First-principles data

r2SCAN+rVV10 run on In (101)/TiO2 (001) (anatase structure) (remark: this method failed a lab check: a work of adhesion's change between two substrates) finished: work of separation (WoS) = 0.670 J/m2, work of adhesion (capped at twice the metal surface energy) = 0.675 J/m2, equilibrium wetting angle θ_eq = 72.2 degrees
r2SCAN+rVV10 run on cubic YB12 (110) on top of rhombohedral Al2O3 (01-12), fit 4 (remark: this method failed a lab check: work of separation) finished: work of interfacial separation = 1.81 J/m2
r2SCAN+rVV10 run on α-BaCu2Se2 (101) on top of rhombohedral Bi2GeTe4 (0001) finished: work of interfacial separation = 0.385 J/m2, shortest nearest-neighbour distance across the interface = 2.68 angstrom, interface dipole barrier = 0.119 eV
r2SCAN+rVV10 run on tetragonal FePt (001) on top of MgCu2-type HfMo2 (100), fit 2 finished: work of interfacial separation = 4.64 J/m2, shortest nearest-neighbour distance across the interface = 2.43 angstrom, work function difference (FePt minus HfMo2) = 0.884 eV
r2SCAN+rVV10 run on NaCl-type GdSb (100) on top of cubic MgPd (100) finished: work of interfacial separation = 2.78 J/m2, shortest nearest-neighbour distance across the interface = 2.81 angstrom, work function difference (GdSb minus MgPd) = -0.442 eV
r2SCAN+rVV10 run on Rh (001)/MgCO3 (10−14) (calcite type) (remark: this method failed a lab check: a work of adhesion's change between two substrates) finished: work of separation (WoS) = 0.830 J/m2, work of adhesion (capped at twice the metal surface energy) = 0.830 J/m2, equilibrium wetting angle θ_eq = 137 degrees
r2SCAN+rVV10 run on rhombohedral Al2O3 (0001) on top of trigonal CaMg2Bi2 (0001) finished: work of interfacial separation = 2.18 J/m2, shortest nearest-neighbour distance across the interface = 2.22 angstrom, interface dipole barrier = -1.06 eV
r2SCAN+rVV10 run on hexagonal Ti (10-10) on top of tetragonal BaNb7O9 (001) finished: work of interfacial separation = 2.89 J/m2, shortest nearest-neighbour distance across the interface = 1.98 angstrom, work function difference (Ti minus BaNb7O9) = 0.893 eV
r2SCAN+rVV10 run on orthorhombic Ge2ON2 (110) on top of orthorhombic GdScO3 (110) finished: work of interfacial separation = 2.29 J/m2, shortest nearest-neighbour distance across the interface = 1.75 angstrom, interface dipole barrier = 0.924 eV
r2SCAN+rVV10 run on M-GdNbO4 (110) on top of orthorhombic P (010) finished: work of interfacial separation = 0.539 J/m2, shortest nearest-neighbour distance across the interface = 2.69 angstrom, interface dipole barrier = -0.229 eV
r2SCAN+rVV10 run on cubic LaS (100) on top of trigonal BaMg2Sb2 (0001) (remark: this method failed a lab check: work of separation) finished: work of interfacial separation = 0.976 J/m2
r2SCAN+rVV10 run on Im-3m Li(100) on P42/mnm IrO2(110) finished: work of interfacial separation = 3.64 J/m2, shortest nearest-neighbour distance across the interface = 1.80 angstrom, work function difference (Li minus IrO2) = -3.04 eV
r2SCAN+rVV10 run on P63/mmc CuS(0001) on Fm-3m Ag(111) finished: work of interfacial separation = 1.41 J/m2, shortest nearest-neighbour distance across the interface = 2.58 angstrom, work function difference (CuS minus Ag) = 1.21 eV
r2SCAN+rVV10 run on hexagonal Mg (0001) on top of hexagonal PbI2 (0001) [4H polytype] (remark: this method failed a lab check: work of separation) finished: work of interfacial separation = 0.200 J/m2
r2SCAN+rVV10 run on hexagonal Zr (0001) on top of cubic PbF2 (111) (remark: this method failed a lab check: work of separation) finished: work of interfacial separation = 2.33 J/m2
r2SCAN+rVV10 run on monoclinic CuAl (11-2) on top of cubic TiN (100), fit 2 finished: work of interfacial separation = 1.48 J/m2, shortest nearest-neighbour distance across the interface = 1.98 angstrom, work function difference (CuAl minus TiN) = 1.57 eV
r2SCAN+rVV10 run on body-centered cubic Li (110) on top of cubic YB6 (110), fit 4 finished: work of interfacial separation = 2.55 J/m2, shortest nearest-neighbour distance across the interface = 2.21 angstrom, work function difference (Li minus YB6) = -2.31 eV
r2SCAN+rVV10 run on P-3m1 PdTe2(0001) on Fm-3m Ir2P(111) finished: work of interfacial separation = 2.03 J/m2, shortest nearest-neighbour distance across the interface = 2.52 angstrom, work function difference (PdTe2 minus Ir2P) = -0.164 eV
r2SCAN+rVV10 run on tetragonal Cs2HgO2 (001) on top of tetragonal CuGaS2 (110), fit 2 finished: work of interfacial separation = 0.179 J/m2, shortest nearest-neighbour distance across the interface = 3.53 angstrom, interface dipole barrier = -0.989 eV
r2SCAN+rVV10 run on cubic CoSi (100) on top of tetragonal InGaAs2 (100) [zincblende (110)] (remark: this method failed a lab check: work of separation) finished: work of interfacial separation = 1.44 J/m2
r2SCAN+rVV10 run on tetragonal Sn (110) on top of monoclinic TiO (20-1) finished: work of interfacial separation = 1.81 J/m2, shortest nearest-neighbour distance across the interface = 2.83 angstrom, work function difference (Sn minus TiO) = 1.76 eV
r2SCAN+rVV10 run on Imma Zn2SnO4(001) [spinel (100)] on I-42m Cu2CdGeTe4(001) finished: work of interfacial separation = 0.813 J/m2, shortest nearest-neighbour distance across the interface = 1.90 angstrom, interface dipole barrier = 0.0755 eV
r2SCAN+rVV10 run on hexagonal GaN (10-10) on top of orthorhombic LiC (101) finished: work of interfacial separation = 1.12 J/m2, shortest nearest-neighbour distance across the interface = 1.94 angstrom, interface dipole barrier = 1.33 eV
r2SCAN+rVV10 run on bct In (101) on top of rhombohedral MoS2 (0001) (remark: this method failed a lab check: work of separation) finished: work of interfacial separation = 0.534 J/m2